{"compound": "CdZn₅STe₄Se", "space_group": "Cm", "method": "r²SCAN", "mh* (harmonic average over directions) [mₑ]": 0.313, "highest Gamma-point phonon wavenumber of the calculated cell [cm-1]": 292.9, "enthalpy of mixing ΔH_mix from the Cm end members CdZn₅SSe₅ and CdZn₅STe₅ [meV per atom]": 11.95}
{"compound": "MgZnSn₂O₆", "space_group": "R3", "method": "r²SCAN", "mh* (harmonic average over directions) [mₑ]": 2.074}
{"compound": "Pb₂Zn₃S₂Se₃", "space_group": "R3m", "method": "r²SCAN", "mh* (harmonic average over directions) [mₑ]": 0.421}
{"compound": "KRbI2BrCl", "space_group": "P1", "method": "HSE06", "remark": "doubtful", "mh* (harmonic average over directions) [mₑ]": 2.285}
{"compound": "BeCd2Zn2Te5", "space_group": "Imm2", "method": "r²SCAN", "mh* (harmonic average over directions) [mₑ]": 0.251}
{"compound": "NaMgHgSb", "space_group": "F4̄3m", "method": "r2SCAN+rVV10", "mh* (harmonic average over directions) [mₑ]": 0.134}
{"compound": "Pb3Mg2S5", "space_group": "R-3m", "method": "rMS-RPBEl", "mh* (harmonic average over directions) [mₑ]": 0.282}
{"compound": "K2CdSnO4", "space_group": "I-4", "method": "r²SCAN", "mh* (harmonic average over directions) [mₑ]": 1.677}
{"compound": "AgZrPO₅", "space_group": "C2/c", "method": "HLE16", "remark": "doubtful", "mh* (harmonic average over directions) [mₑ]": 5.624}
{"compound": "SrBe₂PAs", "space_group": "I4mm", "method": "TM", "mh* (harmonic average over directions) [mₑ]": 0.188}
{"compound": "Al₄SeS₅", "space_group": "P1", "method": "AM05", "mh* (harmonic average over directions) [mₑ]": 1.526, "enthalpy of mixing ΔH_mix from the Cc end members Al₂Se₃ and Al₂S₃ [meV per atom]": 1.412}
{"compound": "YGaAl₂N₄", "space_group": "Pmm2", "method": "GAM", "mh* (harmonic average over directions) [mₑ]": 1.725, "modulus of rigidity (Hill average) [GPa]": 70.52, "Hill Young's modulus EH [GPa]": 182.1, "Poisson's ratio (Hill)": 0.291, "aggregate compressional wave velocity VP [km/s]": 7.388}
{"compound": "BaSrAgAuO₄", "space_group": "P1̄", "method": "r²SCAN", "remark": "doubtful", "mh* (harmonic average over directions) [mₑ]": 1.597}
{"compound": "CdZn₂S₃", "space_group": "P3m1", "system": "under biaxial strain of +0.8% in the (112̄0) plane", "method": "GLLB-SC", "mh* (harmonic average over directions) [mₑ]": 0.539}
{"compound": "Ge₄TeSeS₄", "space_group": "P1", "method": "r²SCAN", "remark": "doubtful", "mh* (harmonic average over directions) [mₑ]": 1.038}
{"compound": "antiperovskite Li₃OBr", "method": "WC", "mh* (harmonic average over directions) [mₑ]": 1.054}
{"compound": "Cs2TaSI5", "space_group": "I4mm", "method": "r2SCAN+rVV10+SOC", "mh* (harmonic average over directions) [mₑ]": 0.724}
{"compound": "Ca₃STe₂", "space_group": "I4/mmm", "method": "WC", "mh* (harmonic average over directions) [mₑ]": 0.332}
{"compound": "AlGa3Se4F4", "space_group": "P3m1", "method": "r2SCAN+D3(BJ)", "mh* (harmonic average over directions) [mₑ]": 0.469, "modulus of rigidity (Hill average) [GPa]": 18.65, "Hill Young's modulus EH [GPa]": 47.00, "single-crystal elastic constant C11 [GPa]": 90.22, "single-crystal elastic constant C12 [GPa]": 28.91}
{"compound": "half-Heusler TaFeSb", "method": "MS1", "mh* (harmonic average over directions) [mₑ]": 0.913}
{"compound": "RbClF", "space_group": "I4/mmm", "method": "EV93", "remark": "doubtful", "mh* (harmonic average over directions) [mₑ]": 4.668}
{"compound": "AgAl₂Te₃I", "space_group": "Cm", "method": "r2SCAN+D4", "remark": "doubtful", "mh* (harmonic average over directions) [mₑ]": 0.649}
{"compound": "Na4SrAs2", "space_group": "R-3m", "method": "MN15-L", "mh* (harmonic average over directions) [mₑ]": 0.617}
{"compound": "Al₃PAs₂", "space_group": "Pmm2", "method": "PBEsol", "mh* (harmonic average over directions) [mₑ]": 0.395, "modulus of rigidity (Hill average) [GPa]": 41.58, "Hill Young's modulus EH [GPa]": 105.7, "Poisson's ratio (Hill)": 0.271, "empirical Vickers hardness estimate [GPa]": 6.278}